reaction of adsorbed N2H4 with adsorbed Cl to give adsorbed NH2NH and adsorbed HCl on Ru(0001) pre-covered with 6.9 Cl atoms per nm², in-plane cell area 1.02 nm² | RPBE//rev-vdW-DF2 (remark: the barrier may be too high, as the path starts above the reactants' lowest state) | reaction barrier referenced to the separately adsorbed reactants 1.00 eV